Computed values

According to r2SCAN, orthorhombic Al1 La3 O6 (Cmc21, no. 36) has an elastic constant (C44) of 51.3 GPa, an elastic constant (C55) of 44.9 GPa and an elastic constant (C66) of 34.9 GPa.
At the r2SCAN+rVV10 level, C3H7O2N (P-1) shows an elastic constant (C11) of 32.2 GPa, an elastic constant (C12) of 8.3 GPa, an elastic constant (C13) of -0.2 GPa, an elastic constant (C22) of 26.7 GPa, an elastic constant (C23) of 11.3 GPa and an elastic constant (C33) of 16.3 GPa.
According to r2SCAN+U, triclinic Cr2 Fe1 O6 Ti1 (P1, no. 1) has an elastic constant (C24) of 6.0 GPa, an elastic constant (C25) of -0.7 GPa, an elastic constant (C26) of -0.5 GPa, an elastic constant (C34) of -0.1 GPa, an elastic constant (C35) of -0.8 GPa and an elastic constant (C36) of -2.1 GPa.
At the r2SCAN level, triclinic F8 Sr2 Y1 (P-1, no. 2) shows an elastic constant (C11) of 131 GPa, an elastic constant (C12) of 50.0 GPa, an elastic constant (C13) of 57.7 GPa, an elastic constant (C22) of 120 GPa, an elastic constant (C23) of 44.8 GPa and an elastic constant (C33) of 63.2 GPa.
According to r2SCAN, monoclinic In2 La8 Rh1 (C2/m, no. 12) has an elastic constant (C11) of 59.2 GPa, an elastic constant (C12) of 28.8 GPa, an elastic constant (C13) of 34.1 GPa, an elastic constant (C22) of 67.0 GPa, an elastic constant (C23) of 26.0 GPa and an elastic constant (C33) of 76.4 GPa.
According to r2SCAN, CaFe2O4-type strontium yttrate has an elastic constant (C11) of 173 GPa, an elastic constant (C12) of 72.7 GPa, an elastic constant (C13) of 60.9 GPa, an elastic constant (C22) of 280 GPa, an elastic constant (C23) of 86.8 GPa and an elastic constant (C33) of 228 GPa.
According to r2SCAN+rVV10, C12H13CdNO6S2 (P21) has an elastic constant (C11) of 42.3 GPa, an elastic constant (C12) of 7.2 GPa, an elastic constant (C13) of 9.0 GPa, an elastic constant (C22) of 28.6 GPa, an elastic constant (C23) of 10.8 GPa and an elastic constant (C33) of 17.3 GPa.
According to r2SCAN+U, monoclinic O8 V1 W2 Y1 (P2/c, no. 13) has an elastic constant (C46) of 13.8 GPa.